Within TASK, H-decorated Pt_Si near the (001) Si–SiO2 interface (z = 3.6 Å into Si, with z = 0 at interface 1) (remark: one site in one model; one charge is only metastable; not checked against measurements) is found to have a -1/-2 CTL with respect to the VBM of Si of 1.31 eV.
Within HISS, a Si vacancy near the interface of a HfO2/SiO2 stack on Si(110) (4.4 Å into the silicon beneath its SiO2-covered top (110) surface (interface 1), position bonded to 4 Si) (remark: one site in one model; a nearby site is lower; a lower state of another sort isn't counted; the same calculation in HSE06 missed its lab check) is found to have a +1/0 CTL with respect to the VBM of Si of 0.31 eV, a 0/-1 CTL with respect to the VBM of Si of 0.95 eV and a -1/-2 CTL with respect to the VBM of Si of 1.32 eV.
Within HISS, H-decorated Pt_Si near the (001) Si–Si3N4 interface (z = 3.9 Å into Si, with z = 0 at interface 1) (remark: one site in one model; not checked against measurements) is found to have a +1/0 CTL with respect to the VBM of Si of 0.34 eV and a 0/-1 CTL with respect to the VBM of Si of 0.70 eV.
Within TASK, a Si vacancy near the interface of Hf0.5Zr0.5O2/SiO2 on Si(001) (1.7 Å into the Si from interface 1, the upper (001) face of Si against SiO2, at a site bonded to 4 Si) (remark: one site in one model; a metastable level in HSE06; a nearby site is lower; a lower state of another sort isn't counted; includes a wider rearrangement of the stack; not converged with the cell's size; the same calculation in HSE06 missed its lab check) is found to have a -1/-2 CTL with respect to the VBM of Si of 0.92 eV.
a regular Si-Si bond plus O near the Si4O5N2-on-Si(001) interface (distance from interface 2 into the amorphous Si4O5N2: 0.1 Å) was studied in TASK (remark: one site in one model; one charge is only metastable; the defect moves or rebonds away from this site; the same calculation in HSE06 missed its lab check), where its +2/0 CTL with respect to the VBM of Si equals -0.74 eV and its +1/0 CTL with respect to the VBM of Si equals -1.34 eV.
H interstitial close to the Si(001)/HfO2 interface (0.5 Å into the Si from interface 2, the lower (001) face of Si against HfO2, bonded to 1 O at charge +1, bonded to 2 Hf at charge -1) was studied in DFT (r2SCAN) (remark: one site in one model; one charge is only metastable; its depth differs with its charge; the same calculation in HSE06 missed its lab check), where its +1/0 CTL with respect to the VBM of Si equals 1.85 eV and its 0/-1 CTL with respect to the VBM of Si equals -0.66 eV.